Q: What does r2SCAN+U give for Co1 F3 He1 in P-6, No. 174?
A: The computed band gap is 2.37 eV.

Task: estimate the r2SCAN result for B4 Cr1 Lu1 in Cmmm, No. 65 (no spin).
Answer: computed band gap 0.00 eV

Task: estimate the r2SCAN result for Lu1 Os1 Zn1 Zr1 in P4/nmm, No. 129.
Answer: net moment 0.00 μB/atom

Q: What does r2SCAN give for TaRe6B3 in P63mc?
A: The energy of formation is -0.33 eV/atom.